1. monoclinic SnPbSi3CGe4(010) (space group Cm), film thickness 5.8 Å: PBE D(E) averaged from about 0.2 eV below to about 0.2 eV above EF 0.422 states/eV per atom
2. L10 NiFe (space group P4/mmm), (110) surface, 8.7 Å film: PBEsol D(E) averaged from about 0.2 eV below to about 0.2 eV above EF 0.869 states/eV per atom, spin polarization near EF -56.60 %, maximum atom-resolved spin moment 2.894 Bohr magnetons
3. monoclinic platinum nickel germanide (PtNiGe2) (space group P21/c), (010) slab, film thickness 5.9 Å: PBE D(E) averaged from about 0.2 eV below to about 0.2 eV above EF 0.387 states/eV per atom
4. tetragonal WSi2(100) (space group I4/mmm), film thickness 4.8 Å: PBE D(E) averaged from about 0.2 eV below to about 0.2 eV above EF 0.861 states/eV per atom
5. CrCS (space group Pmn21): PBEsol D(E) averaged from about 0.2 eV below to about 0.2 eV above EF 0.634 states/eV per atom
6. orthorhombic yttrium aluminum silicide (YAlSi) (space group Cmcm), (110) slab, film thickness 14.8 Å: PBE D(E) averaged from about 0.2 eV below to about 0.2 eV above EF 0.453 states/eV per atom
7. B20 CrSi(001), film thickness 11.4 Å: LDA (remark: doubtful) D(E) averaged from about 0.2 eV below to about 0.2 eV above EF 1.028 states/eV per atom
8. MgZr3, (111) film, about 10 Å thick, with Sn for the outermost Mg: PBE D(E) averaged from about 0.2 eV below to about 0.2 eV above EF 1.351 states/eV per atom
9. hexagonal titanium palladium germanide (TiPdGe) (space group P-62m), (10-10) slab, film thickness 9.5 Å: vdW-DF-cx D(E) averaged from about 0.2 eV below to about 0.2 eV above EF 0.857 states/eV per atom
10. tetragonal SnBi intermetallic (space group I-4m2), (100) slab, film thickness 15.5 Å: LDA D(E) averaged from about 0.2 eV below to about 0.2 eV above EF 0.497 states/eV per atom
11. trigonal gallium aluminum arsenide (GaAl3As4) (space group P-3m1), (11-20) slab, film thickness 3.7 Å: PBE D(E) averaged from about 0.2 eV below to about 0.2 eV above EF 0.305 states/eV per atom
12. trigonal InAlPSb (space group P3m1): PBE+D3(BJ) D(E) averaged from about 0.2 eV below to about 0.2 eV above EF 0.074 states/eV per atom
13. hexagonal Cu3Sn intermetallic (space group P63/mmc), (0001) slab, film thickness 4.3 Å: PBEsol D(E) averaged from about 0.2 eV below to about 0.2 eV above EF 0.494 states/eV per atom
14. bcc Nb(111), film thickness 7.5 Å: LDA D(E) averaged from about 0.2 eV below to about 0.2 eV above EF 1.069 states/eV per atom
15. face-centered cubic Co(110), film thickness 6.2 Å: r2SCAN D(E) averaged from about 0.2 eV below to about 0.2 eV above EF 0.964 states/eV per atom, spin polarization near EF -71.19 %, maximum atom-resolved spin moment 2.060 Bohr magnetons
16. CsCl-type GdZn: PBEsol D(E) averaged from about 0.2 eV below to about 0.2 eV above EF 0.936 states/eV per atom, mean carrier speed at the Fermi energy 3.403 10⁵ m/s, spin polarization near EF 12.14 %, maximum atom-resolved spin moment 6.940 Bohr magnetons
17. RuPt4 intermetallic, thin (001)-oriented layer, ~14 Å thick ({110} of the parent cubic lattice), outermost Pt replaced by Au: PBEsol+SOC D(E) averaged from about 0.2 eV below to about 0.2 eV above EF 1.215 states/eV per atom
18. PtNiTe2 (space group P-3m1), (10-10) surface, 7.2 Å film: optB88-vdW D(E) averaged from about 0.2 eV below to about 0.2 eV above EF 0.607 states/eV per atom
19. Fe6Co5Ni (space group Cmmm), (010) surface, 11.9 Å film: r2SCAN D(E) averaged from about 0.2 eV below to about 0.2 eV above EF 0.532 states/eV per atom, spin polarization near EF -51.50 %, maximum atom-resolved spin moment 3.141 Bohr magnetons
20. orthorhombic TaNb2CN2(010) (space group Imm2), film thickness 8.8 Å: LDA D(E) averaged from about 0.2 eV below to about 0.2 eV above EF 0.439 states/eV per atom
21. petříčekite (CuSe2), (100) slab, film thickness 12.4 Å: LDA D(E) averaged from about 0.2 eV below to about 0.2 eV above EF 0.467 states/eV per atom
22. monoclinic Pt6STe5(010) (space group Cm), film thickness 17.5 Å: PBE D(E) averaged from about 0.2 eV below to about 0.2 eV above EF 0.440 states/eV per atom
23. monoclinic Pt3S2Se4(010) (space group C2/m), film thickness 3.7 Å: PBEsol D(E) averaged from about 0.2 eV below to about 0.2 eV above EF 0.371 states/eV per atom
24. fcc Pd(111), film thickness 11.2 Å: optB86b-vdW D(E) averaged from about 0.2 eV below to about 0.2 eV above EF 2.205 states/eV per atom
25. MnP-type NiGe: LDA D(E) averaged from about 0.2 eV below to about 0.2 eV above EF 0.264 states/eV per atom
26. PtNiGeSi (space group Pmn21), (100) surface, 5.3 Å film: PBEsol D(E) averaged from about 0.2 eV below to about 0.2 eV above EF 0.452 states/eV per atom
27. yttrium antimonide (YSb), thin (001)-oriented layer, thickness of about 12 Å, with substitution of the outermost Y by La: PBEsol D(E) averaged from about 0.2 eV below to about 0.2 eV above EF 0.163 states/eV per atom
28. VW3 (space group Cmmm), (010) surface, 6.7 Å film: r²SCAN+SOC D(E) averaged from about 0.2 eV below to about 0.2 eV above EF 0.927 states/eV per atom
29. iridium oxide (IrO2), thin (100)-oriented layer, thickness of about 11 Å, with substitution of the outermost O by S: PBE D(E) averaged from about 0.2 eV below to about 0.2 eV above EF 0.623 states/eV per atom
30. orthorhombic scandium tantalum germanide (ScTaGe4) (space group F222): RPBE D(E) averaged from about 0.2 eV below to about 0.2 eV above EF 0.345 states/eV per atom
31. hexagonal zinc tin nitride (ZnSnN2) (space group P-6m2), (11-20) slab, film thickness 3.6 Å: PBE+D3 D(E) averaged from about 0.2 eV below to about 0.2 eV above EF 0.224 states/eV per atom
32. CrMnB8 (space group C2/m), (100) surface, 5.4 Å film: PBE D(E) averaged from about 0.2 eV below to about 0.2 eV above EF 0.457 states/eV per atom, spin polarization near EF -13.57 %, maximum atom-resolved spin moment 1.134 Bohr magnetons